Calculated properties

We ran PBEsol on a BaBi3(311) slab (space group Pm-3m) (7.6 Å thick layer) (remark: doubtful) and found that its density of states within about 0.2 eV of the Fermi level is 0.558 states/eV per atom.